First-principles data

HfO2 (P42/nmc)
functional: r²SCAN
lowest optical phonon at the zone centre (negative if imaginary): 61.03 cm⁻¹
mean electronic relative permittivity: 4.730
long-wavelength refractive index (mean over directions): 2.175
birefringence (extraordinary less ordinary index): -0.109
measured: HfO2 (phase not stated): electronic permittivity 4 (refractive index squared), refractive index 1.95 (infrared)

In<sub>3</sub>SbP<sub>2</sub> (No. 119)
functional: r²SCAN
theoretical smallest direct gap: 0.317 eV

PbZrO3 (Pm-3m), on the lattice of PbTiO3
functional: HSE03
theoretical band gap: 3.24 eV

CoRuGeSi (No. 99)
functional: LAK
formation energy: -0.01 eV/atom